{"compound": "cobalt(II) sulfide (CoS)", "space_group": "No. 194", "system": "at 2 GPa", "method": "DFT-PBEsol", "lattice constant a [Å]": 3.294, "lattice constant c [Å]": 5.013, "density [g/cm³]": 6.417, "mean distance to the nearest neighbour [Å]": 2.277, "lab value": "CoS (B8, P63/mmc) at ambient pressure: a = 3.374, c = 5.188 Å; CoS (P63/mmc) at ambient pressure: density = 5.45 g/cm³ (sulfur-rich CoS1+x, x = 0.04-0.13)"}
{"compound": "FePtNi2", "space_group": "Pmmm", "system": "+1.6% biaxial strain in the (001) plane", "method": "DFT-PBEsol", "lattice constant a [Å]": 2.642, "lattice constant b [Å]": 3.573, "lattice constant c [Å]": 5.143, "density [g/cm³]": 12.60, "mean distance to the nearest neighbour [Å]": 2.495, "shortest distance from Ni to its first shell of neighbours [Å]": 2.438}
{"compound": "ZrS2", "space_group": "Fm-3m", "method": "DFT-PBEsol", "lattice constant a [Å]": 6.190, "density [g/cm³]": 4.351, "mean distance to the nearest neighbour [Å]": 2.680, "shortest distance from Zr to another atom [Å]": 2.680, "lab value": "ZrS2 (C6 (CdI2 type), P-3m1): density = 3.87 g/cm³ (298 K)"}
{"compound": "AlBN2", "space_group": "P3m1", "method": "PBE+D3(BJ)", "lattice constant a [Å]": 2.864, "density [g/cm³]": 2.255, "mean distance to the nearest neighbour [Å]": 1.656}
{"compound": "Al1 Ga2 N3", "space_group": "No. 9", "system": "-3% biaxial strain in the (001) plane", "method": "DFT-PBE", "lattice constant a [Å]": 5.345, "lattice constant b [Å]": 9.257, "lattice constant c [Å]": 5.552, "density [g/cm³]": 5.322, "mean distance to the nearest neighbour [Å]": 1.887, "shortest distance from Al to its first shell of neighbours [Å]": 1.864}
{"compound": "ZnLa2P2Te", "space_group": "P-6m2", "system": "+1.5% biaxial strain in the (0001) plane", "method": "DFT-PBE", "lattice constant a [Å]": 4.664, "lattice constant c [Å]": 10.90, "density [g/cm³]": 4.306, "mean distance to the nearest neighbour [Å]": 2.650, "shortest distance from P to its first shell of neighbours [Å]": 2.216, "longest distance from P to its first shell of neighbours [Å]": 2.216}
{"compound": "Pb1 Se2 Zn1", "space_group": "No. 166", "system": "-3.6% biaxial strain in the (0001) plane", "method": "DFT-PBEsol", "lattice constant a [Å]": 3.843, "lattice constant c [Å]": 20.72, "density [g/cm³]": 8.094, "mean distance to the nearest neighbour [Å]": 2.727, "shortest distance from Se to its first shell of neighbours [Å]": 2.632, "longest distance from Se to its first shell of neighbours [Å]": 3.012}
{"compound": "Al1 As2 In3 N2", "space_group": "No. 6", "system": "-1.5% uniaxial strain along [100]", "method": "DFT-PBEsol", "lattice constant a [Å]": 5.093, "lattice constant b [Å]": 3.663, "lattice constant c [Å]": 8.066, "density [g/cm³]": 6.063, "mean distance to the nearest neighbour [Å]": 2.183, "shortest distance from Al to its first shell of neighbours [Å]": 1.877}
{"compound": "Sb4 Se3 Te3", "space_group": "No. 8", "system": "-2.25% biaxial strain in the (001) plane", "method": "DFT (LDA)", "lattice constant a [Å]": 18.98, "lattice constant b [Å]": 4.036, "lattice constant c [Å]": 7.257, "density [g/cm³]": 6.658, "mean distance to the nearest neighbour [Å]": 2.870, "shortest distance from Te to its first shell of neighbours [Å]": 2.947}
{"compound": "WGeSi", "space_group": "I4mm", "method": "DFT-PBE", "lattice constant a [Å]": 3.287, "lattice constant c [Å]": 8.083, "density [g/cm³]": 10.82, "mean distance to the nearest neighbour [Å]": 2.649, "shortest distance from Ge to its first shell of neighbours [Å]": 2.647, "longest distance from Ge to its first shell of neighbours [Å]": 2.710}
{"compound": "In3 Mg3 Si2", "space_group": "No. 6", "system": "-1.2% biaxial strain in the (001) plane", "method": "DFT-PBE", "lattice constant a [Å]": 6.675, "lattice constant b [Å]": 4.201, "lattice constant c [Å]": 6.802, "density [g/cm³]": 4.323, "mean distance to the nearest neighbour [Å]": 2.756, "shortest distance from In to its first shell of neighbours [Å]": 2.707}
{"compound": "zirconium ditelluride (ZrTe2)", "space_group": "No. 164", "method": "PBE+D3(BJ)", "lattice constant a [Å]": 3.878, "lattice constant c [Å]": 6.543, "density [g/cm³]": 6.751, "mean distance to the nearest neighbour [Å]": 2.887, "lab value": "a = 3.94 Å (CdI2 type), density = 6.38 g/cm³"}